Simulation summary

Compound & Symmetry & Case & Functional & Remark & Result \\
\hline
the reaction CH3C(CH3)CH3* → CH3C(CH2)CH3* + H* on N/Ti-terminated TiN(100) & - & - & rev-vdW-DF2 & not checked against measurements & ΔE_rxn (species adsorbed separately) 0.58 eV \\
amorphous gallium zinc oxide with an atomic Ga:Zn ratio of 5:1 & - & Ga atom (neighbours O at 1.82, 1.84, 1.85 and 1.88 Å; nearest metal Zn at 2.91 Å; 4.97 Å from the defect) at an O vacancy holding two H (charge +1; as one H on metal and a hydroxyl; the missing O was bonded to 3 Ga; nearest metals Ga at 1.8 Å, Ga at 1.9 Å, Ga at 2.3 Å, Zn at 2.8 Å and Ga at 3.0 Å) & r²SCAN & a learned potential made the glass; this form is never the stable one in HSE06 & l = 0 component of the spin population in the atom's PAW augmentation sphere 0.005 electrons; atomic p spin population (PAW sphere) 0.003 electrons; d contribution to the atomic spin moment inside the PAW sphere 0.001 electrons \\
the gas-phase dissociative electron attachment e⁻ + C2F5 → C2F4 + F⁻ & - & parent molecule: pentafluoroethyl radical & CCSD(T)//ωB97X-D3(BJ) & not checked against measurements & thermochemical threshold Eth(0 K) -0.24 eV \\
methyl-functionalized amorphous SiO2 (model of SiOCH) with 2.8 Si-CH3/nm² and 1.4 OH/nm² & - & TiBr4 adsorbed, surface cell area 1.45 nm², p = 10 Pa & transition-state theory on HSE06-D3(BJ)//r²SCAN+rVV10 & not checked against measurements; one patch of a glass that a learned potential made; the slab may have a lower form & log10 θeq of the intact molecule at 250 °C, neglecting reactions -7.1 \\
gas-phase dissociation Hf(OEt)3 → Hf(OEt)2 + OEt & - & - & ωB97M-V//ωB97X-D3(BJ) & not checked against measurements; a structure keeps a stray imaginary mode & bond dissociation energy D_0 4.72 eV \\
H at the Σ3 (111)[1-10] symmetric tilt grain boundary in bcc Mo & - & 1.45 solute atoms per nm² & GGA-PBEsol & the same calculation in r2SCAN missed its lab check & segregation energy at the most favorable segregation site, referenced to the lowest-energy bulk Mo site (negative means segregation is favorable) -0.98 eV \\
[Sc(HO2)2(H2O)4]⁺ dissolved in water & - & distorted dodecahedral, singlet, ligand bound by 2 O and 2 OH, protonated at coordinated O ×2; ligand, in any protonation state: peroxide & ωB97M-V/SMD//B3LYP-D4 with no outer waters & - & Sc IAO atomic charge 1.38 e; IAO ligand charge q(HO2), mean per ligand -0.52 e; average net charge per water ligand from IAO population analysis 0.16 e; IAO partial charge of the most positively charged hydrogen atom 0.435 e \\
hydroxylated α-Al2O3(0001), with 15.3 bridging OH per nm² & - & band of the bend of OH bonded to two Al (the 2nd highest in wavenumber of 4 such; 2 modes per cell) at the reacting site before the step O-H* + SiMe3Cl → O-SiMe3* + HCl, 1.4 nm² cell & HSE06-D3(BJ) & such values missed their lab check in r2SCAN+rVV10 & intensity-weighted mean harmonic frequency 924 cm^-1 \\
Si at the (11-24)[1-100] symmetric tilt grain boundary in hcp Ru & - & interstitial solute, N/A = 1.55 nm⁻² & r²SCAN + Landauer transport & this method missed its lab check on pure metals' clean boundaries; may not be converged & additional specific resistance due to the solute -0.062 fΩ m²; RA product 0.681 fΩ m²; average reflection probability R 54.6 %; Landauer G/A 0.8011 ×10¹⁵ S/m² \\
amorphous InGaZnO4 (cooled at 270 K/ps) & - & O atom (bonded to 2 In and 1 Ga; 3.67 Å from the defect) at an O vacancy (charge +2; the missing O was bonded to 1 In and 3 Zn; nearest metals Zn at 1.9 Å, Zn at 2.1 Å, In at 2.6 Å, Zn at 2.9 Å and Ga at 3.3 Å) & LAK on r²SCAN geometries & such values missed their lab check; a learned potential made the glass; includes a lasting rearrangement of the glass & ¹⁷O quadrupolar coupling constant C_Q 4.04 MHz \\
OH-terminated amorphous HfO2 (6.7 OH nm⁻²) & - & surface Hf atom (bonded to 6 O, and to O of the adsorbate; 3.2 Å below the adsorbate-free surface's top heavy atom) beside reacted HCOOH (split into CHO2 (on Hf) and H (on O)), at a coverage of 0.84/nm² & HSE06 ΔSCF on r²SCAN+rVV10 geometries & its lab check passed, but had no case like this; one small patch, and a learned potential made the glass; its calibration, in a metal, may not carry over; other products may be lower; less sure for a transition metal in a compound & hafnium 4f7/2 ionisation energy referred to the adsorbate-free surface's vacuum level after calibration against a single measured line 20.71 eV \\
the Si vacancy on Si-terminated C49 ZrSi2(021) & - & ideal cut & RPBE & the same calculation in r2SCAN missed its lab check on pure metals' adatoms; another, rearranged cut of this plane is lower; this ideal face wouldn't be stable in equilibrium & migration barrier along [100] 0.86 eV; sum of formation and migration energies for diffusion along [100], stoichiometric composition at 300 °C 1.26 eV; migration energy in the [100] direction referenced to the lowest metastable state on the path 0.66 eV; migration energy Em for motion across [100] 1.70 eV; effective diffusion barrier across [100], formation energy plus migration barrier, stoichiometric crystal at 300 °C 2.09 eV \\
aqueous cleavage of the Si-O bond of SiH-O at a corner of the cage Si4O6, whose other corners bear H (a cluster model of hydrogen silsesquioxane) by H3PO4 & - & associative attack at 1 molar etchant, with 3 more water molecules included explicitly & B3LYP-D4/C-PCM & this method missed its lab check & ΔG at 25 °C from the lower to the upper of the two points defining the ωB97M-V barrier 32.5 kJ/mol \\
gaseous SnMe(OH)3 & - & name: trihydroxo(methyl)tin & ωB97M-V without VV10//ωB97X-D3(BJ) & not checked against measurements & mean static electronic polarizability ⟨α⟩ 9.29 Å^3 \\
Pd2Si & P-62m & (20-21) surface, outer planes as cut: Si/Pd/Pd/Pd at depths of 0.0/0.1/0.7/1.4 Å & optB88-vdW//rev-vdW-DF2 & not checked against measurements; the surface reconstructs far from this termination & specific surface energy (at mid-range chemical potentials) 1.65 J m-2 \\
isolated Ru⁰–Hg⁰ atom pair & - & lowest state found, impact parameter b = 0, vs. Ecm & scalar-relativistic ωB97M-V & not checked against measurements & classical turning point at 1 eV 2.216 Å; classical turning point at 3 eV 2.036 Å; classical turning point at 10 eV 1.792 Å; classical turning point at 30 eV 1.530 Å; classical turning point at 100 eV 1.235 Å; classical turning point at 300 eV 0.983 Å \\
rhombohedral AgInSe2 (silver indium selenide) & R-3m, no. 166 & r2SCAN-optimized geometry & r²SCAN + Boltzmann transport with a constant mean free path & this method missed its lab check; it has a gap, or nearly one, in some functional, so may be no metal; the lattice has imaginary phonons at 295 K in one or more functionals; the mean Hall coefficient's sign depends on the scattering that is assumed; the bands' parts of the mean Hall coefficient nearly cancel, so unequal scattering could change even its sign & ordinary RH (B ∥ a, B → 0, 295 K) 10.6 ×10⁻¹⁰ m³/C; ordinary weak-field Hall coefficient at 295 K with the field along the c axis (negative for electron-like carriers) 26.5 ×10⁻¹⁰ m³/C; direction-averaged initial slope dρ_H/dB of the ordinary Hall resistivity at 295 K (negative if electron-like) 15.9 ×10⁻¹⁰ m³/C \\
2×1 reconstruction of the clean Ge(001) surface & - & reaction GeH4(g) → GeH3* + H* (dissociative adsorption) at neighbouring atoms of two dimers in one row (bare Ge and bare Ge), lateral cell area of 2.56 nm² & transition-state theory on r²SCAN+rVV10 & this method missed its lab check on barriers & base-10 logarithm of the per-site rate (s⁻¹, per free site) of barrier crossing from the gas at 1 Torr and 300 °C 0.6; base-10 logarithm of the per-site rate (s⁻¹, per free site) of barrier crossing from the gas at 1 Torr and 400 °C 0.9; base-10 logarithm of the per-site rate (s⁻¹, per free site) of barrier crossing from the gas at 1 Torr and 500 °C 1.2; log10(k/s⁻¹) from the adsorbed state at 300 °C 7.0; log10(k/s⁻¹) from the adsorbed state at 400 °C 7.8; log10(k/s⁻¹) from the adsorbed state at 500 °C 8.3 \\
Si(100)-(2×1), with one H on each dimer atom & - & C atom (in CO; bonded to O, and to 2 Si of the surface) of reacted CO (inserted into a surface Si-Si bond), coverage 0.85 per nm² & r²SCAN on r²SCAN+rVV10 geometries & other products may be lower & ground-state q_Bader(C) -0.15 e \\
the gas-phase dissociative ionization e⁻ + TaH2Cl2 → TaHCl2⁺ + H + 2 e⁻ & - & - & ωB97M-V//ωB97X-D3(BJ) & not checked against measurements & thermochemical threshold Eth(0 K) 10.84 eV \\
the Σ73 (1 1 12)[1-10] symmetric tilt grain boundary in bcc Ta & - & - & r²SCAN & not checked against measurements & work of separation, W_sep 4.64 J m-2 \\
zinc blende SiGe & F-43m, no. 216 & selenium substituting for silicon, alloy with ordered site occupancies, energetically preferred defect structure taken separately for each charge & DD-r²SCAN & not checked against measurements & charge-state transition level (+2/+1) referenced to the VBM 0.31 eV; shift per unit pressure of the (+2/+1) defect level measured from the valence band edge, ET − EV -1 meV/GPa; pressure derivative of the (+2/+1) level depth below the conduction-band minimum -16 meV/GPa \\
amorphous InGaZnO_x (In/Ga/Zn molar ratio 2/1/1) & - & In atom (bonded to 6 O at 2.08 to 2.37 Å), melt-quench model no. 5, without defects & LAK on r²SCAN geometries & such values missed their lab check, which had only other elements; a learned potential made the glass & indium-115 quadrupolar coupling C_Q 177 MHz \\
reaction GaH2(PH3)(g) → GaH2(g) + PH3(g) & - & - & r²SCAN-D4//ωB97X-D3(BJ) & not checked against measurements & bond dissociation energy D_0 0.59 eV \\
reaction Rh(cyclo[CH2CH2CHCHCH2CHCHCH])(Cp)* → Rh(Cp)* + cyclo[CH2CH2CHCHCH2CHCHCH]* on Rh(211) & - & - & RPBE//rev-vdW-DF2 & this method puts whole depositions too far uphill & ΔE_rxn (species adsorbed separately) -0.96 eV \\
α-AlF3 (01-12) surface with one additional AlF3 unit on it & - & ligand transfer F* + SiCl(CH3)3 → Cl* + SiF(CH3)3, which hands Cl to the added Al atom (originally bonded to 5 F), A = 1.92 nm² per surface cell & transition-state theory on ωB97M-V//r²SCAN+rVV10 & r2SCAN+rVV10 missed its lab check on barriers; the barrier may be largely the molecule's release from another site & log10 of the rate per empty site in s⁻¹ for gas-phase reactant at 1 Torr crossing the barrier at 250 °C -6.8; log10 of the rate per empty site in s⁻¹ for gas-phase reactant at 1 Torr crossing the barrier at 350 °C -5.5; log10(k/s⁻¹) from the adsorbed state at 150 °C -8.8; log10(k/s⁻¹) from the adsorbed state at 250 °C -4.7; log10(k/s⁻¹) from the adsorbed state at 350 °C -1.8 \\
amorphous-phase In2O3 & - & In atom (bonded to 5 O at 2.04 to 2.25 Å), melt-quench model no. 2, without defects & r²SCAN with semicore states & such values missed their lab check, which had only other elements; a learned potential made the glass & indium-115 quadrupolar coupling C_Q -297 MHz \\
bare Cu(111) & - & RuO4 adsorbed on a full inhibitor layer of hexafluoroacetylacetone (enol) (bound by Hhfac → C5HO2F6* + ½ H2; 2.7 per nm²), 1.48 nm² cell & transition-state theory on optB88-vdW//r²SCAN+rVV10 & not checked against measurements; the inhibitors move aside, over an unknown barrier; with estimated vibrations & Arrhenius activation energy Ea,des for desorption of the intact molecule, T = 250 °C 2.65 eV; log10(k_des/s⁻¹) for molecular desorption at 150 °C -14.5; log10(k_des/s⁻¹) for molecular desorption at 250 °C -8.5; log10(k_des/s⁻¹) for molecular desorption at 350 °C -4.4 \\
P21/c monoclinic phase of ZrO2 with Sr dopants at 3.12% of cation sites and charge-neutralizing O vacancies at 1.56% of sites & - & unstressed, disorder represented by a single Zr31SrO63 quasirandom cell & r²SCAN & - & mean static dielectric constant at fixed strain 20.3; lowest principal static dielectric constant at constant strain 16.9; intermediate principal static κ at fixed strain 21.4; largest eigenvalue of the static dielectric tensor at fixed strain 22.6 \\
loss of one F atom from adsorbed CH3F to the surface, forming CH3* and F*, on Al-terminated CuAl2(001) (θ phase) & - & - & RPBE//rev-vdW-DF2 & a structure isn't fully relaxed & activation energy (Ea) relative to the adsorbed reactant state 0.39 eV; apparent activation energy relative to the gas-phase reactant 0.49 eV \\
an O vacancy near the interface of SiO2 on Si(001) & - & 0.0 Å into the Si from interface 1, total charge +1, reaction: Si-H-Si → Si-Si + H on a nearby anion & HISS + transition-state theory with a kT/h prefactor & one path at one site in one model; more than one step, with one saddle converged; not checked against measurements & log10 of the forward rate constant (s⁻¹) from the ZPE-corrected barrier at 125 °C -7.2; log10 of the forward rate constant (s⁻¹) from the ZPE-corrected barrier at 400 °C 1.3; decadic logarithm of the ZPVE-corrected rate constant of the reverse reaction in s⁻¹ at 125 °C -2.1; decadic logarithm of the ZPVE-corrected rate constant of the reverse reaction in s⁻¹ at 400 °C 4.3 \\
gas-phase reaction AlH(CH3)2 → Al(CH2)(CH3) + H2 & - & - & transition-state theory on CCSD(T)//PBE0-D3(BJ) with Lindemann falloff & the same calculation in ωB97M-V missed its lab check on main-group rates & log10(k/s⁻¹) at 300 °C and 100 Pa N2 -13.4 \\